{"formula": "BaPdAs2", "sg": "Cmcm", "xc": "r²SCAN", "N(E) within ~0.2 eV of E_F [states/eV per atom]": 0.343}
{"formula": "Ag4Pt2GaGe", "sg": "No. 187", "xc": "WC", "N(E) within ~0.2 eV of E_F [states/eV per atom]": 0.423}
{"formula": "SrYRu2Si2", "sg": "P4mm", "xc": "HSE06", "N(E) within ~0.2 eV of E_F [states/eV per atom]": 0.508}
{"formula": "InRh2Si", "sg": "No. 123", "case": "at the lattice parameters of MgRh2Si", "xc": "PBEsol", "N(E) within ~0.2 eV of E_F [states/eV per atom]": 0.407, "⟨v_F⟩ [10⁵ m/s]": 4.746, "isotropically averaged Drude plasma energy [eV]": 5.351, "in-plane Drude plasma frequency [eV]": 5.234, "unscreened plasma frequency along c [eV]": 5.578, "direction-averaged resistivity scaling figure of merit (ρ_0λ) [10⁻¹⁶ Ω m²]": 11.97}
{"formula": "TaNbWCu3", "sg": "No. 6", "xc": "BLYP", "N(E) within ~0.2 eV of E_F [states/eV per atom]": 0.766}
{"formula": "Pd2HfGe2", "sg": "I4/mmm", "xc": "HSE06", "N(E) within ~0.2 eV of E_F [states/eV per atom]": 0.344}
{"formula": "HfZrPt2Ga4", "sg": "No. 38", "xc": "r²SCAN", "N(E) within ~0.2 eV of E_F [states/eV per atom]": 0.347}
{"formula": "Ti2CSi", "sg": "No. 194", "case": "(0001) biaxial strain, ε = +1.5%", "xc": "LDA", "remark": "doubtful", "N(E) within ~0.2 eV of E_F [states/eV per atom]": 0.400}
{"formula": "antimony (Sb)", "sg": "No. 139", "xc": "mBEEF", "N(E) within ~0.2 eV of E_F [states/eV per atom]": 0.634, "⟨v_F⟩ [10⁵ m/s]": 14.88}
{"formula": "Sc2InTe", "sg": "R3m", "xc": "LDA", "N(E) within ~0.2 eV of E_F [states/eV per atom]": 0.789}
{"formula": "YZn2Ga2", "sg": "No. 139", "case": "pressurized to 1.5 GPa", "xc": "vdW-DF3-opt2", "N(E) within ~0.2 eV of E_F [states/eV per atom]": 0.256}
{"formula": "CdSc3Ag2", "sg": "No. 123", "xc": "TPSS", "N(E) within ~0.2 eV of E_F [states/eV per atom]": 0.887}
{"formula": "Ti4Si3Pt", "sg": "No. 65", "case": "at the lattice parameters of Ti4Si3Ge", "xc": "vdW-DF3-opt1", "N(E) within ~0.2 eV of E_F [states/eV per atom]": 0.976}
{"formula": "InBPAs", "sg": "No. 156", "xc": "PBEsol", "N(E) within ~0.2 eV of E_F [states/eV per atom]": 0.085, "Hill-averaged shear modulus G_H [GPa]": 45.99, "polycrystalline Young's modulus (Hill) [GPa]": 116.4, "stiffness matrix element C11 [GPa]": 131.7, "stiffness matrix element C12 [GPa]": 47.58, "stiffness matrix element C13 [GPa]": 43.35}
{"formula": "WRu2Ni", "sg": "No. 139", "xc": "r²SCAN", "N(E) within ~0.2 eV of E_F [states/eV per atom]": 1.036, "⟨v_F⟩ [10⁵ m/s]": 4.050}
{"formula": "L12 ZrRh3", "xc": "LDA (VWN)", "N(E) within ~0.2 eV of E_F [states/eV per atom]": 0.908, "⟨v_F⟩ [10⁵ m/s]": 4.285}
{"formula": "Ba2Sr2Ag", "sg": "No. 123", "case": "at the lattice parameters of Ba2Sr2Cu", "xc": "LDA", "N(E) within ~0.2 eV of E_F [states/eV per atom]": 1.028}
{"formula": "W3V2C5", "sg": "No. 187", "xc": "r2SCAN+SOC", "N(E) within ~0.2 eV of E_F [states/eV per atom]": 0.492}
{"formula": "CdSnSe2", "sg": "P4/mmm", "xc": "BEEF-vdW", "N(E) within ~0.2 eV of E_F [states/eV per atom]": 0.196}
{"formula": "ZrTi3B4", "sg": "No. 25", "xc": "r²SCAN", "N(E) within ~0.2 eV of E_F [states/eV per atom]": 0.625}
{"formula": "Ru3As2", "sg": "No. 164", "xc": "LDA", "N(E) within ~0.2 eV of E_F [states/eV per atom]": 0.643}
{"formula": "V6PtCd", "sg": "No. 200", "case": "at the lattice parameters of V6PtIn", "xc": "LDA", "N(E) within ~0.2 eV of E_F [states/eV per atom]": 1.382}
{"formula": "HfZr2TiN2", "sg": "No. 6", "xc": "HSE06", "N(E) within ~0.2 eV of E_F [states/eV per atom]": 0.348}
{"formula": "ZrNbSn", "sg": "No. 139", "case": "(110) biaxial strain, ε_∥ = +3%, ε_⊥ = 0", "xc": "r²SCAN", "N(E) within ~0.2 eV of E_F [states/eV per atom]": 0.556, "energy difference ΔE with respect to the unstrained lattice [meV/atom]": 37.75, "avg. in-plane stress (+ = tension) [GPa]": 8.779}
{"formula": "Ta2W2Co", "sg": "No. 139", "xc": "HSE06", "remark": "not the ground state", "N(E) within ~0.2 eV of E_F [states/eV per atom]": 0.348, "spin polarization P close to the Fermi level [%]": 41.70, "max. atomic spin moment m_s [μB]": 1.932}
{"formula": "LaSnO", "sg": "P4/nmm", "xc": "PBEsol", "N(E) within ~0.2 eV of E_F [states/eV per atom]": 0.233, "isotropically averaged Drude plasma energy [eV]": 4.448, "in-plane Drude plasma frequency [eV]": 5.386, "unscreened plasma frequency along c [eV]": 1.160, "direction-averaged resistivity scaling figure of merit (ρ_0λ) [10⁻¹⁶ Ω m²]": 24.23, "resistivity–mean free path product in the basal plane [10⁻¹⁶ Ω m²]": 17.07}
{"formula": "HfZrMoRh", "sg": "No. 99", "xc": "r²SCAN", "N(E) within ~0.2 eV of E_F [states/eV per atom]": 0.776, "⟨v_F⟩ [10⁵ m/s]": 3.493}
{"formula": "Hf3AuCu2", "sg": "P4/mmm", "xc": "HSE06", "N(E) within ~0.2 eV of E_F [states/eV per atom]": 0.766}
{"formula": "SbTe2", "sg": "No. 12", "xc": "PBEsol+D3", "N(E) within ~0.2 eV of E_F [states/eV per atom]": 0.481}
{"formula": "CoPdAgIn", "sg": "Pmmm", "case": "+4.5% shear strain between [001] and [010]", "xc": "AM05+SOC", "N(E) within ~0.2 eV of E_F [states/eV per atom]": 1.091, "max. atomic spin moment m_s [μB]": 1.384, "magnitude of the largest atomic orbital magnetic moment [μB]": 0.144}
{"formula": "TiIrCu", "sg": "No. 63", "xc": "r2SCAN+D3(BJ)-ATM", "N(E) within ~0.2 eV of E_F [states/eV per atom]": 0.680}
{"formula": "L12 TiPt3", "sg": "Pm-3m", "case": "+2% uniaxial strain along [111], other dimensions held", "xc": "MGGAC", "N(E) within ~0.2 eV of E_F [states/eV per atom]": 0.340, "⟨v_F⟩ [10⁵ m/s]": 2.785}